DFT results

Sn₄PtIr₃La₂ (No. 115), neutral Sn-site vacancy (VSn) (site 2 of 3), 30 atoms per supercell
functional: HSE06 hybrid DFT
DOS near E_F (about ±0.4 eV): 0.556 states/eV per atom